When the gas-phase dissociative ionization e⁻ + SiMe2Br2 → SiMe2Br + Br⁺ + 2 e⁻ is calculated with CCSD(T)//ωB97X-D3(BJ) (remark: not checked against measurements), the thermochemical reaction threshold ΔE(0 K) is 15.80 eV.